DFT results

compound	symmetry	functional	result
Eu1 O8 P2 Sn1	#12	r2SCAN meta-GGA	Eu 5d partial density of states at the Fermi level per eV per Eu atom 0.00; Eu 4f partial density of states at the Fermi level per eV per Eu atom 1.16; Sn 5s partial density of states at the Fermi level per eV per Sn atom 0.004; Sn 5p partial density of states at the Fermi level per eV per Sn atom 0.00; P 3p partial density of states at the Fermi level per eV per P atom 0.001; O 2p partial density of states at the Fermi level per eV per O atom 0.001
Ge6 Rh4 Sc1	#121	r2SCAN meta-GGA	Sc 3d partial density of states at the Fermi level per eV per Sc atom 0.91; Rh 4d partial density of states at the Fermi level per eV per Rh atom 0.41; Ge 4s partial density of states at the Fermi level per eV per Ge atom 0.036; Ge 4p partial density of states at the Fermi level per eV per Ge atom 0.26
Ba3 Pd2 Sn3	#63	r2SCAN meta-GGA	Ba 5d partial density of states at the Fermi level per eV per Ba atom 0.40; Pd 4d partial density of states at the Fermi level per eV per Pd atom 0.24; Sn 5s partial density of states at the Fermi level per eV per Sn atom 0.011; Sn 5p partial density of states at the Fermi level per eV per Sn atom 0.58
TiPt4Zn3	Pmma	r2SCAN meta-GGA	Ti 3d partial density of states at the Fermi level per eV per Ti atom 0.79; Pt 5d partial density of states at the Fermi level per eV per Pt atom 0.15; Zn 3d partial density of states at the Fermi level per eV per Zn atom 0.007
ScRuRhIn	F-43m	r2SCAN meta-GGA	Sc 3d partial density of states at the Fermi level per eV per Sc atom 0.43; Ru 4d partial density of states at the Fermi level per eV per Ru atom 0.92; Rh 4d partial density of states at the Fermi level per eV per Rh atom 0.39; In 5s partial density of states at the Fermi level per eV per In atom 0.10; In 5p partial density of states at the Fermi level per eV per In atom 0.45
Al2 Rh5 Si1	#55	r2SCAN meta-GGA	Rh 4d partial density of states at the Fermi level per eV per Rh atom 0.53; Al 3p partial density of states at the Fermi level per eV per Al atom 0.048; Si 3p partial density of states at the Fermi level per eV per Si atom 0.086
O12 P3 Zr2	#60	r2SCAN meta-GGA	Zr 4d partial density of states at the Fermi level per eV per Zr atom 0.017; P 3p partial density of states at the Fermi level per eV per P atom 0.003; O 2p partial density of states at the Fermi level per eV per O atom 0.61
Ba1 Pd1 Si2	#63	r2SCAN meta-GGA	Ba 5d partial density of states at the Fermi level per eV per Ba atom 0.53; Pd 4d partial density of states at the Fermi level per eV per Pd atom 0.33; Si 3p partial density of states at the Fermi level per eV per Si atom 0.54
Ga4 Pd8 Y1	#139	r2SCAN meta-GGA	Y 4d partial density of states at the Fermi level per eV per Y atom 0.61; Pd 4d partial density of states at the Fermi level per eV per Pd atom 0.28; Ga 4s partial density of states at the Fermi level per eV per Ga atom 0.050; Ga 4p partial density of states at the Fermi level per eV per Ga atom 0.44
Mg2 N2 Zr1	#164	r2SCAN+rVV10	Zr 4d partial density of states at the Fermi level per eV per Zr atom 0.45; N 2p partial density of states at the Fermi level per eV per N atom 0.084
Ag2 Ba1 Ga3	#63	r2SCAN meta-GGA	Ba 5d partial density of states at the Fermi level per eV per Ba atom 0.40; Ag 4d partial density of states at the Fermi level per eV per Ag atom 0.051; Ga 4s partial density of states at the Fermi level per eV per Ga atom 0.049; Ga 4p partial density of states at the Fermi level per eV per Ga atom 0.26
Hf4 In1 Pd15	#123	r2SCAN meta-GGA	Hf 5d partial density of states at the Fermi level per eV per Hf atom 0.12; Pd 4d partial density of states at the Fermi level per eV per Pd atom 0.027; In 5s partial density of states at the Fermi level per eV per In atom 0.042; In 5p partial density of states at the Fermi level per eV per In atom 0.18
Mn1 Nb1 Ta1 W1	#99	r2SCAN meta-GGA	Ta 5d partial density of states at the Fermi level per eV per Ta atom 0.28; Nb 4d partial density of states at the Fermi level per eV per Nb atom 0.33; W 5d partial density of states at the Fermi level per eV per W atom 0.79; Mn 3d partial density of states at the Fermi level per eV per Mn atom 0.64
Au1 Ba8 Ni2	#12	r2SCAN meta-GGA	Ba 5d partial density of states at the Fermi level per eV per Ba atom 0.71; Ni 3d partial density of states at the Fermi level per eV per Ni atom 0.17; Au 5d partial density of states at the Fermi level per eV per Au atom 0.037
La4AuIn	P21/m	r2SCAN meta-GGA	La 5d partial density of states at the Fermi level per eV per La atom 1.07; La 4f partial density of states at the Fermi level per eV per La atom 0.11; Au 5d partial density of states at the Fermi level per eV per Au atom 0.094; In 5s partial density of states at the Fermi level per eV per In atom 0.029; In 5p partial density of states at the Fermi level per eV per In atom 0.47
Mo4 Ru1 Zr9	#194	r2SCAN meta-GGA	Zr 4d partial density of states at the Fermi level per eV per Zr atom 0.71; Mo 4d partial density of states at the Fermi level per eV per Mo atom 0.62; Ru 4d partial density of states at the Fermi level per eV per Ru atom 0.38